| compound | symmetry | system | functional | remark | highest-frequency Γ mode without LO–TO splitting [cm⁻¹] |
|---|---|---|---|---|---|
| Ru2Rh4CoCu | C222 | - | MACE-MPA-0 (machine-learned potential) | without LO-TO splitting | 220 |
| Zn2SrO3 | Immm, no. 71 | - | rigid-ion Morse (force field) | without LO-TO splitting | 644 |
| SnNi4Sb | P4mm, no. 99 | - | GGA-PBEsol | without LO-TO splitting | 248 |
| Cd3SbI3 | Pm-3m | - | GGA-PBEsol | without LO-TO splitting | 119 |
| ZrIn2Cl6 | P-31m, no. 162 | - | rev-vdW-DF2 | without LO-TO splitting | 300 |
| GaYZnSe2Te2 | C2, no. 5 | - | PET-OMat-S (machine-learned potential) | without LO-TO splitting | 240 |
| Ni7Mn5 | Cmmm, no. 65 | - | GGA-PBEsol | doubtful; without LO-TO splitting | 315 |
| Al2Zn2SiGeO8F2 | C2, no. 5 | - | GGA-PBEsol | without LO-TO splitting | 926 |
| Zn6MgSe5Te2 | R3m, no. 160 | - | PET-OMAD-S (machine-learned potential) | without LO-TO splitting | 324 |
| AgCu3 | Pmm2, no. 25 | - | EAM (force field) | without LO-TO splitting | 229 |
| CoIrVGe | P4mm, no. 99 | - | MACE-MPA-0 (machine-learned potential) | without LO-TO splitting | 231 |
| Zn4Pt4MgLi3 | Cm, no. 8 | - | GGA-PBEsol | without LO-TO splitting | 428 |
| BaMg2Si2O7 | C2/c | +4.5% biaxial strain in the (001) plane, other dimensions held | rigid-ion Morse (force field) | without LO-TO splitting | 926 |
| PtLiBa | P4/nmm, no. 129 | - | SOGGA | without LO-TO splitting | 368 |
| AlMgBr6 | Fm-3m, no. 225 | - | AM05 | without LO-TO splitting | 273 |
| CuLaCaSSe2 | Cmcm, no. 63 | - | GGA-PBEsol | without LO-TO splitting | 271 |
| Bi5SnBa2 | I4mm, no. 107 | - | r²SCAN | without LO-TO splitting | 112 |
| PoSbBr | P3m1 | - | rev-vdW-DF2 | without LO-TO splitting | 165 |
| ZnAuNi2 | P4/mmm, no. 123 | - | r²SCAN | without LO-TO splitting | 242 |
| Fe3UB2 | P6/mmm, no. 191 | +1.5% biaxial strain in the (0001) plane | GGA-PBEsol | without LO-TO splitting | 691 |
| LaAu2Cu2 | I4/mmm | - | GGA-PBEsol | without LO-TO splitting | 178 |
| Mn5Pd | Pmmm | - | SevenNet-l3i5 (machine-learned potential) | without LO-TO splitting | 333 |
| TaMg2N3 | C2/m, no. 12 | - | SevenNet-0 (machine-learned potential) | without LO-TO splitting | 629 |
| Cd2Ni3Y3N2 | R-3m, no. 166 | - | GGA-PBEsol | without LO-TO splitting | 545 |